DFT results

crystal, symmetry, case, functional, remark, result
single Cr atom adsorbed on monolayer 1T-PtSe2, -, -, transition-state theory on HSE06//r2SCAN+rVV10 with r2SCAN+rVV10's prefactor, "the same calculation in r2SCAN+rVV10 missed its lab check on barriers; the program warned about an electronic state; may depend on the cell and k-mesh; assumes that the spin changes freely along the path; only a scale, as the barrier is under 3 kT", k_hop per path along the easiest direction (T = 25 °C) 5.6e+11 s⁻¹; k_hop per path along the easiest direction (T = 100 °C) 8.1e+11 s⁻¹; k_hop per path along the easiest direction (T = 250 °C) 1.2e+12 s⁻¹; k_hop per path along the easiest direction (T = 400 °C) 1.6e+12 s⁻¹
Si2N2O, No. 36, "N_O–O_N, charge +1, spin 1/2, about C1 symmetry, nucleus: N with 2 Si at 1.66 to 1.70 Å, part of the defect and with the most spin", r2SCAN on HSE06 geometries, -, CQ(¹⁴N) 5.03 MHz; integrated spin magnetization in the atom's Voronoi volume 0.768 electrons
monoclinic HfO2, P21/c, "Ti on Hf's site next to interstitial Li, net spin 0 μB at charge +1 and 1 μB at charge 0", DFT-r2SCAN, "such barriers missed their lab check, and real ones can be far lower", electron capture barrier from Marcus theory (initial charge state +1) 0.16 eV
cyclo[C(CCH2)CHCHCHCH] adsorbed on Ru/Si-terminated CsCl-type RuSi(110) precovered with 14.4 Si per nm², -, 0.97 nm² cell, optB88-vdW//rev-vdW-DF2, the same calculation in rev-vdW-DF2 missed its lab check on clean surfaces, adsorption energy ΔE_ads (exothermic negative) -2.51 eV; ΔΔE_ads vs. clean surface (positive = weaker binding) -0.16 eV